Simulation summary

zinc-blende CdTe (space group F-43m), +0.5% uniaxial strain along [001] | SCAN | energy relative to the unstrained cell 0.041 meV/atom | uniaxial stress, positive in tension 0.128 GPa
K3TaNb2O9 (space group Cmmm), +1.6% biaxial strain in the (001) plane, other dimensions held | GGA-PBEsol | energy relative to the unstrained cell 9.204 meV/atom | mean in-plane stress, positive in tension 7.349 GPa